First-principles data

* monoclinic Cs₃Co₂F₉ [C2/c, monoclinic]: r2SCAN+U (remark: the magnetic order is undecided) max. atomic moment 3.06 Bohr magnetons, magnetization 0.37 T, ferromagnetic stabilization energy relative to the lowest competing magnetic order 0.0 meV per magnetic atom
* YAG (Y3Al5O12) [Ia-3d]: GW (G0W0 from r2SCAN) calculated VBM–CBM gap 7.4 eV [experiment: optical gap = 6.2 eV (garnet, approximate, ultraviolet absorption)]
* (104̄) monoclinic C₄S₂F₁₂ surface [P2₁/c, monoclinic]: r2SCAN+D4 specific surface energy 0.1 J m⁻²
* monoclinic Mn₃Ga₂Al₂ [C2/m, monoclinic]: r2SCAN+DMFT at 600 K with a fixed double counting, paramagnetic DMFT bandgap Eg in the PM phase 0.0 eV, instantaneous local moment from dynamical mean-field theory 3.099 Bohr magnetons, long-time μ_loc (DMFT) 2.74 Bohr magnetons
* rhombohedral Sn₂Te₃ [R3̄m, rhombohedral]: r2SCAN+rVV10 formation energy per atom -0.2 eV/atom
* pyrochlore Y2Ti2O7 [Fd-3m]: r2SCAN shear modulus G 111 GPa, modulus of elasticity 281 GPa
* triclinic lithium ditungstate [P1̄, triclinic]: r2SCAN+U formation energy per atom -2.3 eV/atom
* orthorhombic ScAlTe₃ [Cmc2₁, orthorhombic]: AMSET (on r2SCAN's bands) μe in the photovoltaic cell 45.0 cm²/Vs, μh in the photovoltaic cell 112.6 cm²/Vs
* orthorhombic RbCuO₂ [Cmcm, orthorhombic]: r2SCAN crystal density 3.87 g/cm³, energy relative to competing phases -78 meV per atom, E_coh per atom 3.72 eV/atom
* tetragonal RaMn₂As₂ [I4/mmm, tetragonal]: r2SCAN average volume per atom 24 A^3/atom
* Zr2Ru5Si3 [Cmc21], (100) surface: r2SCAN specific surface energy 2.4 J m⁻²
* trigonal Hf₂CoCuSn₂ [P3m1, trigonal]: r2SCAN magnetic moment per atom 0.0 μB/atom